DFT results

PBEsol + Landauer transport gives the (42-63) twin boundary in WC-type TaN (remark: the same calculation in r2SCAN missed its lab check on pure metals' clean boundaries; a lower structure may exist; sensitive to the cell, as the crystal has few channels) an area-normalized resistance of 103 fΩ m², an average reflection probability R of 81.6 % and a Landauer conductance per unit area of 0.007962 ×10¹⁵ S/m².